Task: estimate the HSE06 result for rhombohedral RbAsCl<sub>6</sub> (R-3).
Answer: calculated band-gap energy 2.31 eV